## Cu3ZnAl2 (No. 74)
r²SCAN results
electronic DOS in a window of about ±0.4 eV centered on the Fermi energy: 0.168 states/eV per atom

## Mn5FeC2 (No. 31), pressure: 6 GPa
AM05 results
electronic DOS in a window of about ±0.4 eV centered on the Fermi energy: 1.150 states/eV per atom

## Ru2NiRhAl2 (No. 99), pressure: 5 GPa
WC results
electronic DOS in a window of about ±0.4 eV centered on the Fermi energy: 0.866 states/eV per atom

## TaNb3C4 (No. 11), pressure: 3 GPa
GGA-PBEsol results
electronic DOS in a window of about ±0.4 eV centered on the Fermi energy: 0.348 states/eV per atom